DFT results

Cs4Cu6Te5 (No. 157) | DFT-PBE | hole eff. mass (directional harmonic avg.): 1.757 mₑ
TaNbSe5 (No. 8) | mBJ | hole eff. mass (directional harmonic avg.): 1.193 mₑ
LiFeHf2O6 (No. 146) | DFT-PBE (remark: doubtful) | hole eff. mass (directional harmonic avg.): 3.405 mₑ
ScAlO3 (No. 8), -3.6% uniaxial strain along [001] | DFT-PBEsol | hole eff. mass (directional harmonic avg.): 2.574 mₑ | strain energy per atom: 6.129 meV atom⁻¹ | σ (uniaxial, tension positive): -4.278 GPa
Zr3TiO8 (No. 38), at 4 GPa | mBJ (remark: doubtful) | hole eff. mass (directional harmonic avg.): 2.086 mₑ
ilmenite NiTiO3 (R-3), -1.2% uniaxial strain along [1-100] | DFT-PBE (remark: doubtful) | hole eff. mass (directional harmonic avg.): 1.674 mₑ
LiAg3Cl4 (No. 215) | optB88-vdW (remark: doubtful) | hole eff. mass (directional harmonic avg.): 1.433 mₑ
Na4HgP2 (No. 166) | DFT-PBEsol | hole eff. mass (directional harmonic avg.): 0.729 mₑ